1. β-Ga2O3 (space group C2/m), In on Ga's site next to Zn on Ga's site, charge 0, spin 1/2, on the Ga site with 4 O at a mean 1.84 Å and the Ga site with 6 O at a mean 2.00 Å, about Cs symmetry, nucleus: Ga with 6 O at 1.92 to 2.08 Å, 2.05 Å from the atom with the most spin, mean of 2 alike: DD-PBE0 on HSE06 geometries ⁶⁹Ga quadrupole coupling constant 15.1 MHz, Voronoi spin population of the atom -0.006 electrons
2. hexagonal GaN, Mn dopant on a Ga site adjacent to a Ge dopant on a Ga site, charge +1, spin 2, about C1 symmetry, nucleus: Ga with 4 N at 1.93 to 1.95 Å, 3.21 Å from the atom with the most spin: r²SCAN on HSE06 geometries ⁶⁹Ga quadrupole coupling constant 2.79 MHz, Voronoi spin population of the atom 0.014 electrons